Calculated properties

[r2SCAN+rVV10] rutile-type IrO2 (110) on a cubic TmMg (110) substrate: work per unit area to separate the interface into two free surfaces = 5.96 J m⁻², closest atomic contact across the interface = 1.96 Å, work function difference (IrO2 minus TmMg) = 2.16 eV
[r2SCAN+rVV10] W(110) on N-ended TaN(10−12) (tungsten carbide structure): reversible work per unit area to separate the interface into two free surfaces = 3.75 J m⁻², W_adh (upper limit 2 × metal surface energy) = 3.75 J m⁻², contact angle (CA) = 92 °, interfacial distance = 1.47 Å
[r2SCAN+rVV10] I4/mcm Ni2B(101) on Fm-3m PtSn2(111): work per unit area to separate the interface into two free surfaces = 2.52 J m⁻², closest atomic contact across the interface = 2.39 Å, work function difference (Ni2B minus PtSn2) = 0.68 eV
[r2SCAN+rVV10] Pnma LaGaO3(001) on Fd-3m La2Hf2O7(110): work per unit area to separate the interface into two free surfaces = 0.98 J m⁻², closest atomic contact across the interface = 2.08 Å, interface dipole = 0.70 eV
[r2SCAN+rVV10] tetragonal BaTiO3 (100) on a monoclinic Y2Si2O7 (110) substrate: work per unit area to separate the interface into two free surfaces = 1.36 J m⁻², closest atomic contact across the interface = 2.02 Å
[a dielectric-dependent hybrid + spin-orbit coupling] β-AlxIn1−xGaO3 (x = 0.5)/β-(InxGa1−x)2O3 (x = 0.25) heterostructure on β-In0.5Ga1.5O3(010) (remark: this method failed a lab check: barrier for holes): Ev(β-Al0.5In0.5GaO3) - Ev(β-In0.5Ga1.5O3) = 0.115 eV
[r2SCAN+rVV10] α-Co2Si (001) on a matlockite-type PbBrF (001) substrate (remark: this method failed a lab check: work of separation): work per unit area to separate the interface into two free surfaces = 0.65 J m⁻²
[a dielectric-dependent hybrid + spin-orbit coupling] BiGaO3/KTaO3 heterostructure on BiGaO3(001) (remark: this method failed a lab check: barrier for electrons): Ec(KTaO3) - Ec(BiGaO3) = -0.403 eV